DFT results

FeS (space group P63/mmc) / r2SCAN meta-GGA / lowest optical phonon at the zone centre (negative if imaginary): 21.82 cm⁻¹
H2KPtRb (space group R3m, no. 160) / HSE06 hybrid DFT / calculated smallest direct gap: 3.170 eV
SrLaAg2Ga2 (space group P-3m1) / r2SCAN+SOC / volume: 25.1 Å³ per atom
Cs4AuCuAs2 (space group C2/m), -0.75% uniaxial strain along [100] / DFT (PBEsol) (remark: without LO-TO splitting) / top optical phonon: 268 cm⁻¹
ordered Sc0.25Al0.75N (space group Amm2, no. 38) / RPA@r2SCAN (remark: doubtful: the cell and its end members may not have kept one structure) / energy of mixing from AlN and ScN in the P42/mnm structure: 77.18 meV/atom
CdLiRbS2 (space group P3m1, no. 156), on the lattice of CsLiCdS2 / HSE06 hybrid DFT / calculated band gap: 2.29 eV
S5SeSnZr2 (space group P3m1, no. 156) / r2SCAN+D3(BJ) (remark: without LO-TO splitting) / top optical phonon: 355 cm⁻¹
ordered LiMg0.5Hg0.5F3 (space group R3, no. 146), +2% uniaxial strain along [0001] / DFT (PBEsol) (remark: without LO-TO splitting) / top optical phonon: 436 cm⁻¹
Cu3Ge2Ir4 (space group P-3m1, no. 164) / r2SCAN meta-GGA / energy of formation: -0.04 eV per atom
CoSn3Y2 (space group Cm, no. 8) / r2SCAN meta-GGA / volume: 23.2 Å³ per atom
ordered CdI0.5Cl1.5 (space group Cm, no. 8) / DFT-LDA (remark: doubtful: it includes the strain energy of another functional's geometry) / energy of formation: -1.13 eV per atom
VRuSi (space group I4mm) / PET-OMat-S (machine-learned potential) / volume: 12.9 Å³ per atom
Ga2Sc (space group P21/m, no. 11) / DFT (PBEsol) / density of states within about 0.4 eV of the Fermi level: 0.580 states/eV per atom / highest zone-centre vibration of the computed cell: 272.7 cm⁻¹
CaIr2NbTi (space group I-4m2, no. 119) / DFT-LDA (remark: doubtful: it includes the strain energy of another functional's geometry) / energy of formation: -0.53 eV per atom
ordered In0.5Al0.5Sb (space group P2/m, no. 10) / mBEEF (remark: doubtful: it includes the strain energy of another functional's geometry) / energy of formation: 0.08 eV per atom
L10 MnNi / LDA+SOC / net moment: 0.00 μB per atom
AgCuZr (space group I4mm, no. 107) / DFT (PBEsol) / energy of formation: -0.09 eV per atom
Au7Si (space group Fm-3m, no. 225) / DFT (PBEsol) / Poisson's ratio (Hill average): 0.448 / longitudinal speed of sound in a polycrystal: 3.271 km/s / transverse speed of sound in a polycrystal: 1.000 km/s / elastic Debye temperature: 132.4 K
Cu4W (space group I4/m, no. 87) / MACE-MPA-0 (machine-learned potential) (remark: doubtful: it relaxed to a cell whose proportions differ from the given one's by over 8%) / elastic constant C44: 91.00 GPa / Poisson's ratio (Hill average): 0.359 / longitudinal speed of sound in a polycrystal: 4.688 km/s / transverse speed of sound in a polycrystal: 2.199 km/s / elastic Debye temperature: 316.2 K
CoCuInTi (space group F-43m, no. 216) / AM05 / volume: 14.0 Å³ per atom
AuPdS4V2 (space group P-3m1, no. 164) / r2SCAN meta-GGA / volume: 16.4 Å³ per atom
wurtzite AlN (space group P63mc), -1% uniaxial strain along [0001] / PET-OMAD-S (machine-learned potential) / energy relative to the unstrained cell: 1.106 meV/atom / uniaxial stress, positive in tension: -3.208 GPa
AsF5ORb2 (space group I4mm, no. 107) / r2SCAN meta-GGA / lowest optical phonon at the zone centre (negative if imaginary): 60.44 cm⁻¹ / mean electronic relative permittivity: 2.043 / long-wavelength refractive index (mean over directions): 1.429 / birefringence (extraordinary less ordinary index): 0.013
Rb2ZrClI5 (space group I4mm) / PET-MAD-S 1.6 (machine-learned potential) / energy of formation: -1.69 eV per atom